P substituting for Al at the Σ3 (112)[1-10] symmetric tilt grain boundary in IrAl with the CsCl structure (one solute atom per 0.88 nm²) was studied in RPBE (remark: not checked against measurements), where its energy change on moving the solute from a substitutional site in bulk IrAl to the most stable segregation site equals -0.88 eV.